First-principles data

[ωB97M-V//r2SCAN+rVV10] silanol-terminated SiO₂(101) in the α-cristobalite structure, αOH = 4.9 OH/nm² (single silanols only), reaction O-WF5* + N2H4 → O-WF4(NHNH2)* + HF (co-reactant's ligand exchange; following O-H* + WF6 → O-WF5* + HF; the grafted W is bonded to one O of the surface), surface supercell of 1.63 nm² (remark: not checked against measurements): adsorption energy prior to reaction, negative for binding = -0.99 eV, E_rxn (separated products vs. separated reactants) = 0.31 eV, E(separated products, best site found) − E(separated reactants) = -0.31 eV, energy of reaction from isolated reactants to adsorbed products, before any product desorbs = -0.04 eV, energy of desorption of the gaseous product = 0.35 eV
[HSE06-D3(BJ)//r2SCAN+rVV10 with a ωB97M-V cluster correction] β-Si₃N₄(0001) slab with 6.0 OH and 6.0 NH surface sites per nm², reaction O-H* + InMe3 → O-InMe2* + CH4 (first ligand exchange), simulation cell of area 1.50 nm² (remark: not checked against measurements): adsorption energy prior to reaction (negative values indicate binding) = -0.88 eV, energy of reaction ΔEr (reactants and products both separated) = -1.54 eV, E(adsorbed products before desorption) − E(separated reactants) = -1.77 eV, volatile by-product desorption energy = 0.22 eV
[HSE06-D3(BJ)//r2SCAN+rVV10 with a ωB97M-V cluster correction] Si(100)-(2×1), with one F on each dimer atom, etch step (*Si)SiF3 + Br(g) → *Si• + SiBrF3(g) (Br• breaking the last Si-Si back bond; once the site has reacted with 2 F2), 1.18 nm² cell (remark: not checked against measurements; without the halogen atom's spin-orbit coupling): pre-reaction adsorption energy, negative for a bound state = -0.16 eV, reaction energy at infinite separation of both reactants and products = -1.61 eV
[r2SCAN+rVV10] Ge(111):F with one F per top Ge, etch step (*Ge)3GeF + MeOH(g) → (*Ge)3Ge(OCH3) + HF(g) (MeOH replacing F), cell area 1.25 nm² (remark: not checked against measurements): pre-reaction adsorption energy, negative for a bound state = -0.69 eV, reaction energy at infinite separation of both reactants and products = -0.04 eV, energy of reaction from the isolated reactants to the adsorbed products, without desorption = -0.56 eV, ΔE_des of the gaseous product = 0.52 eV